DFT results

At the HSE06, as a correction to r2SCAN+rVV10 level, a (0001)-oriented surface of Sn(SeO₄)₂ [P-3] shows a HSE06 ionization potential of 10.51 eV and a depth of the HSE06 conduction band edge below the vacuum level at the most stable surface of 6.50 eV.
According to r2SCAN meta-GGA, TlNiCo₂S₆ [P-31m] has a net magnetic moment μ of 0.00 μ_B/atom.